Computed values

crystal & case & method & remark & desorption energy of the etch product [eV] \\
\hline
ZnF2(110) & reaction Zn(PEt3)* + 2 F* → Zn vacancy + ZnF2(PEt3)(g) at a top Zn atom (originally bonded to 5 F), 1.65 nm² cell & RPBE//r2SCAN+rVV10 & not checked against measurements & 1.35 \\
fluorinated anatase TiO2(101) surface bearing 10.3 F per nm² & reaction Ti(NMe2)2* + 2 F* → Ti vacancy + TiF2(NMe2)2(g) at a top Ti atom (originally bonded to 4 O and 2 F), 1.16 nm² cell & r2SCAN+rVV10 & not checked against measurements; a state may be metastable & 3.91 \\
ZrF4 (β polymorph), (100) surface & reaction Zr(OiPr)4* → Zr vacancy + Zr(OiPr)4(g) at a top Zr atom (originally bonded to 6 F), 1.54 nm² cell & RPBE//r2SCAN+rVV10 & not checked against measurements; a state may be metastable & 0.37 \\
fluorinated m-HfO2(-111), F areal density 18.3 × 10¹⁴ cm⁻² & reaction Hf(N2H4)* + 4 F* → Hf vacancy + HfF4(N2H4)(g) at a top Hf atom (originally bonded to 6 F; already out on the surface, 6.3 Å from its lattice site), in a rebuilt form of the surface, 1.31 nm² cell & rev-vdW-DF2//r2SCAN+rVV10 & not checked against measurements; the surface has many rebuilt forms, and lower ones may exist; the surface is metastable, as it has a lower form & 2.25 \\
clean Y2O3(111) slab with the bixbyite structure & reaction YCl3(py)2* + 3 H* (on O) → Y vacancy holding 3 H + YCl3(py)2(g) (py = pyridine) at a top Y atom (originally bonded to 5 O), 1.94 nm² cell & r2SCAN+rVV10 & not checked against measurements; a state may be metastable & 5.98 \\
SnF4 (001) surface & reaction Sn(OCH3)2* + 2 F* → Sn vacancy + SnF2(OCH3)2(g) at a top Sn atom (originally bonded to 6 F), 1.65 nm² cell & HSE06-D3(BJ)//r2SCAN+rVV10 & not checked against measurements & 4.26 \\
ScF3(100) at its sixfold site & reaction Sc(HCOO)2* + F* → Sc vacancy + ScF(HCOO)2(g) at a top Sc atom (originally bonded to 6 F), 1.62 nm² cell & ωB97M-V//r2SCAN+rVV10 & not checked against measurements; includes a rearrangement of the surface; the vacancy's form may be peculiar to r2SCAN+rVV10 & 5.12 \\
LaCl3 (10-10) surface & reaction La(NH2)3* → La vacancy + La(NH2)3(g) at a top La atom (originally bonded to 8 Cl), 1.96 nm² cell & r2SCAN+rVV10 & not checked against measurements; a state may be metastable & 5.19 \\
α-AlF3(01-12) at its sixfold site & reaction Al(N2H4)2* + 3 F* → Al vacancy + AlF3(N2H4)2(g) at a top Al atom (originally bonded to 6 F), 1.92 nm² cell & RPBE//r2SCAN+rVV10 & not checked against measurements; a state may be metastable & 2.37 \\
CoCl2(10-14) with a single CoCl2 unit added & reaction Co(NMe2)* + Cl* → CoCl(NMe2)(g) at the added Co atom (originally bonded to 4 Cl), 1.49 nm² cell & RPBE//r2SCAN+rVV10 & not checked against measurements; its electronic state is in doubt & 0.55 \\
NiF2 (110) surface & reaction NiH* + F* → Ni vacancy + NiHF(g) at a top Ni atom (originally bonded to 5 F), 1.20 nm² cell & HSE06-D3(BJ)//r2SCAN+rVV10 & not checked against measurements; a structure isn't fully relaxed & 4.96 \\
bare β-Ga2O3(010) & reaction GaCl3(NMe3)2* + 3 H* (on O) → Ga vacancy holding 3 H + GaCl3(NMe3)2(g) at a top Ga atom (originally bonded to 3 O), 1.37 nm² cell & HSE06-D3(BJ)//r2SCAN+rVV10 & not checked against measurements; a state may be metastable; the surface is metastable, as it has a lower form & 2.49 \\
HfOF2 in the amorphous phase & reaction Hf(NH3)2* + 4 F* → Hf vacancy + HfF4(NH3)2(g) at a top Hf atom (originally bonded to 6 F), 1.39 nm² cell & ωB97M-V//r2SCAN+rVV10 & not checked against measurements; a state may be metastable; one site of one small amorphous model & 3.90 \\
β-ZrF4(100) with one added ZrF4 unit & reaction Zr(CF3COO)2* + 2 F* → ZrF2(CF3COO)2(g) at the added Zr atom (originally bonded to 6 F), 1.54 nm² cell & r2SCAN+rVV10 & not checked against measurements & 3.48 \\
α-PdCl2 (110) surface & reaction Pd(NMe3)2* + 2 Cl* → Pd vacancy + PdCl2(NMe3)2(g) at a top Pd atom (originally bonded to 4 Cl), 1.55 nm² cell & RPBE//r2SCAN+rVV10 & not checked against measurements; a state may be metastable & -0.22 \\
YF3 (010) surface & reaction YBr2* + F* → Y vacancy + YFBr2(g) at a top Y atom (originally bonded to 8 F), 1.66 nm² cell & RPBE//r2SCAN+rVV10 & not checked against measurements & 2.89 \\
CuCl (110) surface & reaction Cu(NH3)* + Cl* → Cu vacancy + CuCl(NH3)(g) at a top Cu atom (originally bonded to 3 Cl), 1.60 nm² cell & ωB97M-V//r2SCAN+rVV10 & not checked against measurements; the whole slab distorted, so it may not be the real surface & 1.76 \\
GaF3(01-12) with a single GaF3 unit added & reaction Ga(C2H5)* + 2 F* → GaF2(C2H5)(g) at the added Ga atom (originally bonded to 6 F), 2.01 nm² cell & ωB97M-V//r2SCAN+rVV10 & not checked against measurements & 2.88 \\
HfF4(100) with a single HfF4 unit added & reaction Hf(NMe2)* + 3 F* → HfF3(NMe2)(g) at the added Hf atom (originally bonded to 6 F), 1.52 nm² cell & r2SCAN+rVV10 & not checked against measurements & 2.45 \\
BaF2 (111) surface & reaction BaH2* → Ba vacancy + BaH2(g) at a top Ba atom (originally bonded to 7 F), 1.48 nm² cell & HSE06-D3(BJ)//r2SCAN+rVV10 & not checked against measurements & 5.81 \\
fluorinated rutile SnO2(110), with 9.3 F per nm² & reaction Sn(NH2)2* + 2 F* → Sn vacancy + SnF2(NH2)2(g) at a top Sn atom (originally bonded to 5 O and 1 F), 1.29 nm² cell & r2SCAN+rVV10 & not checked against measurements; a state may be metastable; sensitive to the slab's thickness & 4.22 \\
CdF2 (111) surface & reaction CdBr* + F* → Cd vacancy + CdFBr(g) at a top Cd atom (originally bonded to 7 F), 1.50 nm² cell & r2SCAN+rVV10 & not checked against measurements & 4.72 \\
surface-chlorinated monoclinic HfO2(-111) (Cl coverage: 9.2 atoms/nm²) & reaction Hf(OH)2* + 2 Cl* → Hf vacancy + HfCl2(OH)2(g) at a top Hf atom (originally bonded to 4 O and 3 Cl), 1.31 nm² cell & HSE06-D3(BJ)//r2SCAN+rVV10 & not checked against measurements; a state may be metastable; includes the strain of a crowded layer; may include a rearrangement of the surface & 3.49 \\
FeF3(01-12) at its fivefold site & reaction Fe(hfac)3* → Fe vacancy + Fe(hfac)3(g) at a top Fe atom (originally bonded to 5 F), 1.33 nm² cell & rev-vdW-DF2//r2SCAN+rVV10 & not checked against measurements; a state may be metastable; another spin state is close in energy; crowded by its periodic images & 1.81 \\